1. monoclinic ordered Ba₀.₅Ca₀.₅Zn₂O₃ [C2/m, monoclinic]: PBEsol (remark: doubtful: the cell and its end members may not have kept one structure) formation energy referenced to the Immm phases of BaZn₂O₃ and CaZn₂O₃ 28.13 meV/atom